formula  symmetry  system  functional  remark  result
monoclinic HfO$_2$  P2$_1$/c  vacancy-Sn pair ($\mathrm{V_{O}}$–$\mathrm{Sn_{Hf}}$), charge -1, spin 1/2, on the O site with 3 Hf at a mean 2.08 Å, about C1 symmetry, nucleus: O with 3 Hf at 2.09 to 2.14 Å and 1 Sn at 2.44 Å, 2.44 Å from the atom with the most spin  r2SCAN on HSE06 geometries  -  eQV_zz/h at the ¹⁷O nucleus 0.41 MHz; Voronoi spin population of the atom 0.056 electrons
InGaZnO4  P2/m  Mg on Zn's site next to interstitial O, Ga and Zn ordered in rows, charge +1, spin 1/2, about Cs symmetry, nucleus: Zn with 4 O at 1.98 to 2.00 Å, 3.08 Å from the atom with the most spin, mean of 2 alike  HSE06 hybrid DFT  the isotropic part lacks core polarization  ⁶⁷Zn Fermi contact parameter a -0.58 MHz; axial hyperfine parameter b(⁶⁷Zn) (where A∥ = a + 2b) 0.10 MHz